Computed values

crystal; space group; system; theory; remark; result
tetragonal NbAl3; #139; calcium dopant on a niobium site (CaNb); RPBE on r2SCAN geometries; not checked against measurements; heat of solution of calcium (references: bulk Ca and bulk Nb) 2.50 eV
Ir_i in amorphous La2O3; -; charge state -1, EF at midgap, averaged over the lowest-energy site of each cell; DFT (r2SCAN); "not checked against measurements; a learned potential made the glass; charge or spin leaves the guest in some cells; an electronic state is unsure; the glass settled further in some cells"; "formation energy in the Ir-rich limit (bulk Ir reference) 2.80 eV; solution energy referenced to the isolated Ir atom -4.31 eV"